Simulation summary

| compound | space group | system | method | remark | result |
|---|---|---|---|---|---|
| TaO₂(001) | P2₁/c | 7.6 Å film | hybrid DFT (HSE06) | doubtful: it includes the strain energy of another functional's geometry | surface energy γ 1.34 J/m² |
| Cu2HfS2Se | C2/m | - | DFT (PBEsol) | - | E_f -0.85 eV atom⁻¹ |
| Cu₄Sr₂AsSb₃ | P-4m2 | neutral Sb-on-Cu antisite (SbCu) (site 2 of 3), 30-atom cell | DFT (r2SCAN) | - | near-Fermi-level density of states (DOS, window half-width ≈ 0.4 eV) 0.258 states/eV per atom |
| SnVMo₂S₈ | Imm2 | - | r2SCAN+D3(BJ) | - | near-Fermi-level density of states (DOS, window half-width ≈ 0.4 eV) 0.211 states/eV per atom; near-EF spin polarization 34.69 %; maximum local spin moment 1.231 μ_B |
| Co3Ni5 | Cmmm | Pt substituting for Ni (site 3 of 3), 1 in 20 | DFT (r2SCAN) | - | unit-cell edge length a 6.922 Å; lattice parameter b 7.176 Å; unit cell dimension c 3.481 Å; average bond length at the dopant site (12 nearest neighbors) 2.537 Å; ΔV/V (per-atom volumes) 1.777 % |
| CdAs2 | I4122 | Cu substituting for As, 1 in 16 | mBEEF | doubtful: it includes the strain energy of another functional's geometry | substitution energy E_sub 1.67 eV |
| Ni₄PdPt₃(110) | P4mm | 5.7 Å film | DFT (r2SCAN) | - | near-EF spin polarization -61.67 %; maximum local spin moment 1.143 μ_B |
| BaH₄O₂Br₂(001) | C2/c | 3.8 Å film | hybrid DFT (HSE06) | - | calculated direct band gap 5.394 eV |